{"formula": "Rb3Cu8S6", "sg": "C2/m", "xc": "DFT-r2SCAN", "unscreened plasma energy of free electrons [eV]": 1.47, "least unscreened plasma energy over polarisations [eV]": 0.46, "lowest plasmon [eV]": 12.73, "sunlight absorbed by an opaque piece [%]": 79, "daylight through a 10 nm film [%]": 74, "width of hyperbolic range [eV]": 0.36}
{"formula": "Sn₄ZnRu", "sg": "I4/mcm, no. 140", "xc": "DFT-r2SCAN", "unscreened plasma energy of free electrons [eV]": 2.24, "least unscreened plasma energy over polarisations [eV]": 1.84, "lowest plasmon [eV]": 14.05, "sunlight absorbed by an opaque piece [%]": 42, "daylight through a 10 nm film [%]": 12, "width of hyperbolic range [eV]": 0.00}
{"formula": "Mn₂Y₃N₆", "sg": "I4/mmm, no. 139", "xc": "DFT-r2SCAN", "unscreened plasma energy of free electrons [eV]": 3.30, "least unscreened plasma energy over polarisations [eV]": 0.24, "lowest plasmon [eV]": 12.60, "sunlight absorbed by an opaque piece [%]": 62, "daylight through a 10 nm film [%]": 44, "width of hyperbolic range [eV]": 0.64}
{"formula": "Ni₄Mn", "sg": "I4/m, no. 87", "xc": "DFT-r2SCAN", "unscreened plasma energy of free electrons [eV]": 5.58, "least unscreened plasma energy over polarisations [eV]": 5.53, "lowest plasmon [eV]": 11.58, "plasmonic quality −ε1/ε2 at 633 nm": 0.43, "sunlight absorbed by an opaque piece [%]": 33, "daylight through a 10 nm film [%]": 20}